DFT results

compound & space group & system & functional & remark & result \\
\hline
monoclinic Ga₂O₃ & - & nearest-neighbor Mg_Ga–Al_Ga pair, energetically preferred configuration in each charge state & HSE & not checked against measurements & lowest principal value of the elastic dipole (positive if it expands the crystal) (charge -1, Fermi level at the valence band top) -0.9 eV; middle principal value of the elastic dipole (positive if it expands the crystal) (charge -1, Fermi level at the valence band top) -0.5 eV; highest principal value of the elastic dipole (positive if it expands the crystal) (charge -1, Fermi level at the valence band top) 0.0 eV \\
Rh atom inserted into amorphous Ta₃N₅ & - & averaged over cells with only the lowest-energy site of each counted & HSE06 on r2SCAN geometries & not checked against measurements; a learned potential made the glass; charge or spin leaves the guest in some cells; a charge between them is left out, as it didn't stay on the guest & transition level above valence band (+1/-1) 1.83 eV \\
ZrO₂ with the monoclinic P21/c structure and dual cation substitution by Sr (3.12%) and Mo (3.12%) & - & unstressed, disorder represented by a single Zr₃₀SrMoO₆₄ quasirandom cell & GGA-PBEsol & not checked against measurements & energy relative to the polar Pca21 phase -42.8 meV per formula unit \\
rutile TiO2 & P42/mnm & Mn on Ti's site, net spin 3 μB at charge 0 and 4 μB at charge -1 & HSE & depends on the cell's size & transition level above valence band (0/-1) 1.59 eV; transition level below conduction band (0/-1) 1.83 eV \\
transition state of the gas-phase protolysis MnCp2 + CH3OH → Mn(CH3O)Cp + CpH & - & sextet path & ωB97X-D3(BJ) & - & H-C distance (forming bond) 1.29 Å; H-C Mayer bond order (forming bond) 0.59 \\
CH3CH(CH3)NCCH3 adsorbed on Ni/Si-terminated NiSi(010) (axes b < a < c) & - & - & RPBE//rev-vdW-DF2 & the same calculation in rev-vdW-DF2 missed its lab check & formation energy (against CH4(g), NH3(g) and H2(g)) 4.75 eV \\
4H-SiC & - & nearest-neighbor V_C–Sc_Si pair, hk configuration, C(h) and Si(k) sites, total magnetic moment 0 μ_B for q = +1 and 1 μ_B for q = 0 & HSE06 + one-dimensional multiphonon theory & other routes probably dominate; such values missed their lab check badly, and real capture can be far faster & direct multiphonon capture cross-section at 300 K (hole capture at charge 0) 3.3e-20 cm²; direct multiphonon capture cross-section at 150 K (hole capture at charge 0) 1.5e-20 cm²; direct multiphonon capture cross-section at 450 K (hole capture at charge 0) 9.2e-20 cm²; direct multiphonon capture coefficient at 300 K (hole capture at charge 0) 3e-13 cm³/s; activation energy of the capture cross-section near 300 K (hole capture at charge 0) 0.05 eV \\
TiC & Fm-3m & I migration by the interstitial mechanism, at rest I takes a site of C and pushes that atom out, under 1 bar each of HI and H2, as if the solution stayed dilute and no compound formed & r2SCAN + harmonic transition-state theory & not checked against measurements; the small cell strains the interstitial, raising its energy; the small cell strains the saddle, raising its energy; a lower path may have been missed & log10 of the permeability in atoms/(m s) (100 °C) -193.3; log10 of the permeability in atoms/(m s) (400 °C) -99.2; log10 of the permeability in atoms/(m s) (800 °C) -55.5 \\
bixbyite In₂O₃ & - & nearest-neighbor V_In–Zr_In pair, charge -1, spin 1/2, on the In site with 6 O at a mean 2.18 Å and the In site with 6 O at a mean 2.19 Å, about C1 symmetry, nucleus: In with 6 O at 2.14 to 2.20 Å, 4.51 Å from the atom with the most spin & HSE & this charge is never the stable one & quadrupole coupling eQVzz/h of ¹¹⁵In 150 MHz; field-gradient asymmetry η 0.25; net spin on the atom (in its Voronoi cell) 0.000 electrons; net s spin on the atom (in its PAW sphere) -0.001 electrons; net d spin on the atom (in its PAW sphere) 0.001 electrons \\
amorphous In-Ga-Zn-O (In:Ga:Zn = 5:1:6) & - & Zn atom (bonded to 4 O; to 5 O without the defect; 3.76 Å from the defect) at an O vacancy holding one H (charge -1; as H on metal; the missing O was bonded to 4 Zn; nearest metals Zn at 1.8 Å, Zn at 1.9 Å, Zn at 2.1 Å, Zn at 2.1 Å and Ga at 3.5 Å) & LAK on r2SCAN geometries & such values missed their lab check; a learned potential made the glass; it may ionize in a larger cell; metals trap two of the electrons, and in HSE06 such forms are almost never as stable as charge +1 & quadrupole coupling C_Q of ⁶⁷Zn -18.5 MHz \\
amorphous InGaO_x (In/Ga = 1/2) & - & O atom (neighbours In at 2.06 Å (which has 5 O), Ga at 2.06 Å (5 O), Ga at 2.07 Å (5 O), In at 2.23 Å (6 O)), non-defective cell, melt-quench realization 5, spectrum broadened by 1 eV, photon energies calibrated using the experimental ZnO peak & r2SCAN with a full core hole & not checked against measurements; a learned potential made the glass & peak cross-section of the O K-edge absorption (1st of 3 peaks) 1.16 Mb; peak cross-section of the O K-edge absorption (2nd of 3 peaks) 0.65 Mb; peak cross-section of the O K-edge absorption (3rd of 3 peaks) 0.69 Mb \\
HfO₂ & Pca2₁ & nearest-neighbor Si_Hf–F_O pair, charge 0, spin 1/2, on the O site with 3 Hf at a mean 2.10 Å, about C1 symmetry, nucleus: O with 3 Hf at 2.06 to 2.11 Å, 3.0 Å from the atom with the most spin & r2SCAN on HSE06 geometries & this charge is never the stable one; the electron may be partly the host's own & quadrupole coupling eQVzz/h of ¹⁷O 1.43 MHz; net spin on the atom (in its Voronoi cell) 0.048 electrons \\
surface reaction Co(CH₂CHCH₂)(CO)₂_ads → Co(CO)₂_ads + CH₂CHCH₂_ads at the Co/Si-terminated (110) surface of CoSi₂ & - & - & rev-vdW-DF2 & this method puts whole depositions too far uphill & reaction energy (each species adsorbed separately) -0.23 eV \\
amorphous InGaO_x (In/Ga = 2/1) & - & O atom (neighbours Ga at 1.88 Å (which has 5 O), In at 2.07 Å (5 O), In at 2.22 Å (6 O); 3.53 Å from the defect) at an O vacancy (charge +2; the missing O was bonded to 2 In and 1 Ga; nearest metals Ga at 2.6 Å, In at 2.6 Å, In at 2.8 Å, In at 3.2 Å and In at 3.4 Å) & LAK on r2SCAN geometries & such values missed their lab check; a learned potential made the glass; includes a lasting rearrangement of the glass & quadrupole coupling C_Q of ¹⁷O 4.30 MHz; field-gradient asymmetry η 0.56 \\
hydroxylated α-Al2O3(0001), with 15.3 bridging OH per nm² & - & surface O atom (bonded to H and 2 Al, and to Al of the adsorbate; donating 2 H bonds to O; level with the adsorbate-free surface's top heavy atom; one of 2 alike) beside the adsorbed product of the step O-AlMe2* → O-Al(CH2)* + CH4 (earlier: AlMe3 monomer binds at O-H and loses Me as CH4), coverage 0.73 per nm² & r2SCAN+rVV10 & the product may have lower forms & bond length O-H 0.98 Å; shortest bond length O-Al 1.84 Å; longest bond length O-Al 2.11 Å; bond length O-Al (to the adsorbate) 1.90 Å; shortest hydrogen-bond length from H to its acceptor (donated to O) 1.98 Å \\
Cl loss from adsorbed RhCl(CO)₂ to give Rh(CO)₂* and Cl* on the Al/Rh termination of RhAl(110) in the presence of preadsorbed Rh (15.8 atoms nm⁻²) & - & surface cell area 1.01 nm² & harmonic transition-state theory on RPBE//rev-vdW-DF2 & the surface itself rearranges; may be too fast, as any rise to the separated fragments isn't counted & log10 of the forward rate constant in s⁻¹ (200 °C) 9.6; log10 of the forward rate constant in s⁻¹ (300 °C) 10.1; log10 of the forward rate constant in s⁻¹ (400 °C) 10.4 \\